Calculated properties

ordered Ta0.5Nb0.5N (C2, monoclinic), +1% biaxial strain in the (010) plane by RPBE => electronic DOS in a window of about ±0.4 eV centered on the Fermi energy 0.135 states/eV per atom
Mg5Cu2O7 (I4/mmm, tetragonal) by PBE => electronic DOS in a window of about ±0.4 eV centered on the Fermi energy 0.245 states/eV per atom, spin polarization near EF -33.62 %, maximum site-projected spin moment 0.487 Bohr magnetons
Zr4S5SeTe2 (P3m1, trigonal), at 2 GPa by rev-vdW-DF2 => electronic DOS in a window of about ±0.4 eV centered on the Fermi energy 0.487 states/eV per atom
Pb3Ge5 (Pm, monoclinic), on the lattice of Sn3Ge5 by PBEsol => electronic DOS in a window of about ±0.4 eV centered on the Fermi energy 0.407 states/eV per atom
Mo3ReS5Se3 (P3m1, trigonal), +1.2% uniaxial strain along [11-20] by GFN1-xTB (tight binding) (remark: doubtful: it relaxed to a cell whose proportions differ from the given one's by over 8%) => electronic DOS in a window of about ±0.4 eV centered on the Fermi energy 0.294 states/eV per atom, strain energy per atom 0.774 meV per atom, σ_uniaxial (tensile > 0) 1.175 GPa
ZrSi7C5Ge3 (Pm, monoclinic) by PBEsol => electronic DOS in a window of about ±0.4 eV centered on the Fermi energy 0.134 states/eV per atom
Sn6Ge5Si (Cm, monoclinic) by PBE => electronic DOS in a window of about ±0.4 eV centered on the Fermi energy 0.100 states/eV per atom
BiPd (Cmc21, orthorhombic) by RPBE => electronic DOS in a window of about ±0.4 eV centered on the Fermi energy 0.470 states/eV per atom
tau-boride Ta2Co21B6 by PBE => electronic DOS in a window of about ±0.4 eV centered on the Fermi energy 1.016 states/eV per atom, spin polarization near EF -41.24 %, maximum site-projected spin moment 1.650 Bohr magnetons
NbTi3O8 (C2/m), +2.4% biaxial strain in the (100) plane by r2SCAN (remark: doubtful: the average over energy may be far from the value at the Fermi level itself, and can even change the other way) => electronic DOS in a window of about ±0.4 eV centered on the Fermi energy 0.377 states/eV per atom
Zr4Co7Ge6 (Im-3m, cubic), -0.8% biaxial strain in the (001) plane by LDA => electronic DOS in a window of about ±0.4 eV centered on the Fermi energy 0.505 states/eV per atom
chromium(IV) oxide (CrO2) (Pbcn, orthorhombic) by PW91 => electronic DOS in a window of about ±0.4 eV centered on the Fermi energy 0.412 states/eV per atom, spin polarization near EF 99.75 %, maximum site-projected spin moment 2.043 Bohr magnetons
PtFeNi6 (Cmmm, orthorhombic) by PBE => electronic DOS in a window of about ±0.4 eV centered on the Fermi energy 1.157 states/eV per atom, spin polarization near EF -51.99 %, maximum site-projected spin moment 2.860 Bohr magnetons
Ti2TaNbCo8 (R3m, rhombohedral), +4.5% uniaxial strain along [11-20] by r2SCAN (remark: doubtful: the average over energy may be far from the value at the Fermi level itself, and can even change the other way) => electronic DOS in a window of about ±0.4 eV centered on the Fermi energy 1.294 states/eV per atom
Ag3Cu4Al5 (Cmm2, orthorhombic) by PBEsol => electronic DOS in a window of about ±0.4 eV centered on the Fermi energy 0.291 states/eV per atom
W2MoN3 (R32, rhombohedral), R32 order with 58% unlike pairs by LDA => electronic DOS in a window of about ±0.4 eV centered on the Fermi energy 0.517 states/eV per atom, energy relative to the R32 ordering with 67% unlike pairs -0.490 meV per atom